DFT results

formula & symmetry & system & method & result & experimental value \\
\hline
TiZn$_{16}$ & Cmcm, #63 & - & r2SCAN & shear modulus 36.2 GPa; modulus of elasticity 96.6 GPa; Poisson's coefficient ν 0.33; crystallographic density D$_{x}$ 7.40 g cm⁻³; bulk modulus B 95.6 GPa; elastic anisotropy (universal index) 0.27 & density 6.99 g/cm³ (X-ray density, X-ray diffraction) \\
Ca$_{2}$IrP$_{2}$ & C2/m, #12 & - & r2SCAN & C46 -6.2 GPa & - \\
Sc$_{3}$Mg$_{4}$Pd$_{4}$ & Immm, #71 & - & r2SCAN & NN Mg–Pd separation 2.69 Å; NN Sc–Pd separation 2.74 Å & - \\
Ag$_{2}$Sn$_{2}$Bi & P4/mbm, #127 & - & r2SCAN & theoretical band gap E$_{g}$ 0.00 eV & - \\
Mg$_{5}$In & Cm, #8 & - & r2SCAN & partial DOS of In 5s states at E$_{F}$ per eV and In atom 0.11; partial DOS of In 5p states at E$_{F}$ per eV and In atom 0.39 & - \\
Sr$_{2}$GeSbAs & P2$_{1}$/m, #11 & - & r²SCAN+rVV10 & ρλ product along the least favorable axis 730 ×10⁻¹⁶ Ω m² & - \\
Y4Sc5 & Fmmm & - & r2SCAN & ΔE$_{f}$ 0.10 eV per atom & - \\
La$_{6}$Ni$_{6}$P$_{17}$ & I$\bar{4}$3m, #217 & - & r2SCAN & absorptive part of the interband relative permittivity at 3 eV 15; absorptive part of the interband relative permittivity at 5 eV 11 & - \\
La$_{5}$Mg$_{8}$Sn$_{8}$ & C2/m, #12 & - & r2SCAN & mean Bader effective charge Q$_{B}$ of La 1.42 e; mean Bader effective charge Q$_{B}$ of Mg 1.46 e; mean Bader effective charge Q$_{B}$ of Sn -2.34 e & - \\
Hf$_{2}$ZnN & Cmcm, #63 & - & r2SCAN & partial DOS of Hf 5d states at E$_{F}$ per eV and Hf atom 0.64; partial DOS of Zn 3d states at E$_{F}$ per eV and Zn atom 0.020; partial DOS of N 2p states at E$_{F}$ per eV and N atom 0.060 & - \\
D019 Ni$_{3}$Sn & - & - & r2SCAN & partial DOS of Ni 3d states at E$_{F}$ per eV and Ni atom 0.54; partial DOS of Sn 5s states at E$_{F}$ per eV and Sn atom 0.043; partial DOS of Sn 5p states at E$_{F}$ per eV and Sn atom 0.22 & - \\
LaY$_{3}$Ag$_{4}$ & P4/mmm, #123 & - & r2SCAN & hyperbolic window width 0.00 eV; average imaginary part of the interband relative permittivity (800–2500 nm) 29 & - \\
Na$_{2}$Ga$_{3}$Sb$_{3}$ & Pnma, #62 & Mössbauer signal from 121Sb nuclei & r²SCAN+rVV10 & mean isomer shift δ with respect to InSb 0.38 mm/s & - \\
Na$_{3}$SrEu$_{2}$Sb$_{2}$As & Amm2, #38 & - & r²SCAN+U & paramagnetic Curie–Weiss temperature -17 K & - \\
Mg$_{8}$Rh$_{2}$In & C2/m, #12 & - & r2SCAN & hyperbolic window width 0.00 eV; average imaginary part of the interband relative permittivity (800–2500 nm) 48 & - \\
La3Rh8Pt & R-3m & - & r2SCAN & number of 5d electrons per platinum atom in filled states 8.9; platinum 5d band centre (filled states only, Fermi level at zero) -3.36 eV & - \\